| crystal | theory | remark | result |
|---|---|---|---|
| Cr₃C(011) on a cubic zinc sulfide (110) substrate | r2SCAN+rVV10 | this method failed a lab check: work of separation | work of separation 2.50 J/m2 |
| ruthenium(101̄1) on a platinum manganese (101) substrate, lattice match 2 | r2SCAN+rVV10 | - | work of separation 4.36 J/m2; shortest distance across the interface 2.50 angstrom; contact potential difference (CPD) 0.0533 eV |